Within DFT-HSE06, MgBeZn4Se2Te4 (Cm) is found to have a CBM effective mass of 0.16 mₑ.

LiLuSi2O6 (R-3) was studied in r²SCAN+D3(BJ)-ATM, where its CBM effective mass equals 0.62 mₑ.

Within r²SCAN+D3(BJ), Hf2SnS3Se3 (P3m1) is found to have a CBM effective mass of 0.48 mₑ.

HfSi2GeO8 (Cmm2) was studied in optPBE-vdW, where its CBM effective mass equals 0.41 mₑ.

ordered Mg0.5Cd0.5O (R3m) was studied in DFT (LDA), where its CBM effective mass equals 0.18 mₑ.

GaAl4As4Bi (I-4m2) was studied in mBJ, where its CBM effective mass equals 0.15 mₑ.

Within DFT-r2SCAN, K3BrCl2F6 (C2/m) is found to have a CBM effective mass of 1.24 mₑ.

Within DFT (LDA), GaAl2BAs4 (Amm2) is found to have a CBM effective mass of 0.21 mₑ.

Within DFT-HSE06, LaGaIn2O6 (R-3) is found to have a CBM effective mass of 0.37 mₑ.

Within DFT-r2SCAN, InGa2BAs2P2 (Cm) is found to have a CBM effective mass of 0.13 mₑ.

Within HSE12s, ordered Na0.25Li0.75CuS (C2/m) is found to have a CBM effective mass of 0.25 mₑ.

Within LMBJ, Al6AsP3Sb2 (P1) is found to have a CBM effective mass of 0.37 mₑ.

LaCuSnS3 (Ama2) was studied in DFT-PBEsol, where its CBM effective mass equals 1.28 mₑ.

HfSn2S5Se (P3m1) was studied in r²SCAN+D3(BJ)+SOC, where its CBM effective mass equals 0.51 mₑ.

ordered Ta0.5Nb0.5CoSi0.5Ge0.5 (I-4) was studied in mBJ, where its CBM effective mass equals 0.24 mₑ.

Within rMS-RPBEl, In2BP3 (Imm2) is found to have a CBM effective mass of 0.35 mₑ.

Within DFT-HSE06, AuRhS2 (R-3m) is found to have a CBM effective mass of 0.36 mₑ.

Within r²SCAN+D3(BJ), LiAgAl2S4 (I-4) is found to have a CBM effective mass of 0.35 mₑ.

InAl4SbAs4 (Imm2) was studied in DFT-r2SCAN, where its CBM effective mass equals 0.19 mₑ.

ordered Mg0.5Zn1.5OS (C2) was studied in rMS-RPBEl, where its CBM effective mass equals 0.21 mₑ.

Within WC, HfSi2C3 (P3m1) (remark: doubtful) is found to have a CBM effective mass of 0.69 mₑ.

CdZn3O4 (Amm2) was studied in DFT-r2SCAN, where its CBM effective mass equals 0.16 mₑ.

Within TASK, Ag2ZnGeSe2Te2 (C2) is found to have a CBM effective mass of 0.10 mₑ.

Within optB88-vdW, La2SeF2Cl2 (R-3m) is found to have a CBM effective mass of 1.09 mₑ.

Cs2AcLaSe4 (P2/m) was studied in DFT-HSE06 (remark: doubtful), where its CBM effective mass equals 0.52 mₑ.

CsAuCaTe2 (Cmme) was studied in r²SCAN+rVV10, where its CBM effective mass equals 0.55 mₑ.

Within DFT (LDA), Zn3AsCl3 (Pm) is found to have a CBM effective mass of 0.20 mₑ.

Within r²SCAN+D3(BJ), HfGeO4 (Pmn21) is found to have a CBM effective mass of 0.39 mₑ.

HgZn2Te3 (C2221) was studied in DFT (LDA), where its CBM effective mass equals 0.04 mₑ.

Hf2PtS2Se4 (P3m1) was studied in GAM, where its CBM effective mass equals 0.59 mₑ.

MgCd3Zn2S6 (P3m1) was studied in DFT-PBEsol, where its CBM effective mass equals 0.16 mₑ.

Al4NP2As (P-4m2) was studied in DFT-PBEsol, where its CBM effective mass equals 0.19 mₑ.